silver manganese selenide (AgMnSe2) (P-3m1) was studied in r²SCAN+SOC, where its magnetic anisotropy constant equals -0.87 MJ/m³, its magnetic anisotropy energy equals -0.44 meV per magnetic atom and its spin magnetisation equals 0.57 T.